| formula | space group | method | result |
|---|---|---|---|
| Na2BeF4 | P-3m1 | r²SCAN | magnetic moment 0.00 μB per atom |
| YbFe4Ge2 | P42/mnm | r²SCAN | formation energy -0.21 eV per atom |
| Ni3Sn-type GdAl3 | - | r²SCAN | bulk modulus 72 GPa |
| IrTeBr | C2/m | DD-r2SCANH with spin-orbit coupling | computed band gap 1.67 eV |